1. La$_6$SiGe$_2$Se$_3$ (#2), Sb atom occupying a Ge lattice site, site fraction 1/6: GAM (remark: doubtful: it includes the strain energy of another functional's geometry) substitution energy -1.07 eV
2. nickel orthogermanate (#141), Fe atom occupying a Ni lattice site, site fraction 1/8: r2SCAN substitution energy -0.16 eV
3. beta-lutetium disilicate, Hf atom occupying a Lu lattice site, site fraction 1/6: BLYP (remark: doubtful: it includes the strain energy of another functional's geometry) substitution energy 2.64 eV
4. spinel ZnGa2O4 (Fd-3m), Ti substituting for Zn, 1 in 4: BEEF-vdW (remark: doubtful: it includes the strain energy of another functional's geometry) substitution energy -0.60 eV
5. 2H-molybdenum(IV) telluride, vanadium atom occupying a Mo lattice site, site fraction 1/8: r2SCAN (remark: doubtful: it includes the strain energy of another functional's geometry) substitution energy 0.03 eV
6. KHBr2 (I4/mcm), Se substituting for Br, 1 in 16: r2SCAN substitution energy 2.35 eV
7. Hf$_3$Ge$_2$ (#127), Ru atom occupying a Hf lattice site (6-fold site), site fraction 1/18: r2SCAN substitution energy 1.69 eV
8. ScRbGeBr$_6$ (#149), Ti atom occupying a Sc lattice site, site fraction 1/6: HSE06 (remark: doubtful: it includes the strain energy of another functional's geometry) substitution energy 1.85 eV